compound; space group; system; experimental value; functional; remark; magnetization M [μ_B/atom]
hexagonal PuNi5; P6/mmm, hexagonal; -; -; mBEEF; -; 0.96
FeNi5Al2; I4/mmm; -; -; DFT-PBEsol; -; 0.48
tetragonal AgNi2VS4; P-42m, tetragonal; -; -; DFT-r2SCAN; -; 0.25
orthorhombic ZrCrP; Pnma, orthorhombic; -; -; DFT-r2SCAN; -; 0.00
tetragonal HfFe2Pd9; P4/mmm, tetragonal; biaxially strained by -1% in the (110) plane; -; mTASK; -; 0.77
tetragonal MnZn2InN; P4/mmm, tetragonal; at the lattice parameters of MnCo2InN; -; BLYP; -; 0.43
rhombohedral CrNi3Te4; R3m, rhombohedral; ferromagnetic alignment; -; DFT-r2SCAN; -; 0.19
pyrochlore Lu2V2O7; -; P = 2 GPa; Lu2V2O7 (pyrochlore, Fd-3m) at ambient pressure: saturation moment per atom = 0.169 μB (4.2 K); DFT-PBEsol; -; 0.18
Co4PtPdNi2; Cmmm; at 10 GPa; -; PBEsol+SOC; -; 1.10
tetragonal BaYCo2O5; P4/mmm, tetragonal; AFM, alternating (001) planes; -; DFT-r2SCAN; -; 0.00
orthorhombic FePd3Ag; Cmcm, orthorhombic; -; -; vdW-DF; -; 0.79
monoclinic CoPtBr6; C2/m, monoclinic; AFM, alternating (001) planes; -; DFT (LDA); -; 0.00
NpTeO5; -; two-dimensional crystal; -; HISS; -; 0.14
orthorhombic Mo5Co; Cmmm, orthorhombic; -; -; DFT-r2SCAN; -; 0.40
CoPt6Fe5; Cmmm; at 5 GPa; -; DFT-PBEsol; -; 1.52
tetragonal Sn2CrTe2F2; P-4m2, tetragonal; biaxially strained by +4.5% in the (001) plane; -; DFT-r2SCAN; not the ground state; 0.00